When V2ClI5 (Amm2) is calculated with rev-vdW-DF2, the density of states N(E) averaged over approximately E_F ± 0.2 eV is 0.653 states/eV per atom, the near-E_F spin polarization is 96.85 % and the largest on-site spin moment is 1.913 Bohr magnetons.